Calculated properties

[r²SCAN] Zr4ON(110) surface (#109), outermost layer 2 Zr, subsurface ON: work function = 3.4 eV